First-principles data

a collision-limit estimate on PBE0-D3(BJ) gives the gas-phase reaction AlF3(NH2Me) → AlF3 + MeNH2 (remark: not checked against measurements) a log10(k∞,max/s⁻¹) at 200 °C of -2.1, a log10(k∞,max/s⁻¹) at 300 °C of 1.3 and a log10(k∞,max/s⁻¹) at 400 °C of 3.8.
a collision-limit estimate on CCSD(T)//PBE0-D3(BJ) predicts that the gas-phase reaction GaHMe2 → GaHMe + Me (remark: not checked against measurements) has a log10(k∞,max/s⁻¹) at 200 °C of -17.0, a log10(k∞,max/s⁻¹) at 300 °C of -10.8 and a log10(k∞,max/s⁻¹) at 400 °C of -6.5.
a collision-limit estimate on CCSD(T)//PBE0-D3(BJ) predicts that the gas-phase reaction [ZnHEt]2 → 2 ZnHEt (remark: not checked against measurements) has a log10(k∞,max/s⁻¹) at 200 °C of 12.7.
a collision-limit estimate on CCSD(T)//PBE0-D3(BJ) gives the gas-phase reaction Ga(NMe2)(OH)2 → Ga(OH)2 + NMe2 (remark: not checked against measurements) a log10(k∞,max/s⁻¹) at 200 °C of -15.9, a log10(k∞,max/s⁻¹) at 300 °C of -9.8 and a log10(k∞,max/s⁻¹) at 400 °C of -5.6.
a collision-limit estimate on PBE0-D3(BJ) gives the gas-phase reaction P(CF3)Cl2 → PCl2 + CF3 (remark: not checked against measurements) a log10(k∞,max/s⁻¹) at 200 °C of -8.0, a log10(k∞,max/s⁻¹) at 300 °C of -3.3 and a log10(k∞,max/s⁻¹) at 400 °C of 0.0.
a collision-limit estimate on ωB97M-V//PBE0-D3(BJ) predicts that the gas-phase reaction GaCpCl2 → GaCpCl + Cl (remark: not checked against measurements) has a log10(k∞,max/s⁻¹) at 200 °C of -26.8, a log10(k∞,max/s⁻¹) at 300 °C of -19.1 and a log10(k∞,max/s⁻¹) at 400 °C of -13.7.
a collision-limit estimate on CCSD(T)//PBE0-D3(BJ) predicts that the gas-phase reaction GaF3(OMe2) → GaF3 + Me2O (remark: not checked against measurements) has a log10(k∞,max/s⁻¹) at 200 °C of 3.1, a log10(k∞,max/s⁻¹) at 300 °C of 5.6 and a log10(k∞,max/s⁻¹) at 400 °C of 7.3.
a collision-limit estimate on CCSD(T)//PBE0-D3(BJ) gives the gas-phase reaction Si(tBu)(OMe)3 → Si(OMe)3 + tBu (remark: not checked against measurements) a log10(k∞,max/s⁻¹) at 200 °C of -20.2, a log10(k∞,max/s⁻¹) at 300 °C of -13.1 and a log10(k∞,max/s⁻¹) at 400 °C of -8.2.